First-principles data

Calculations on Zr5VSb2 [I4/mcm, No. 140] with r2SCAN yield a bulk modulus of 105 GPa.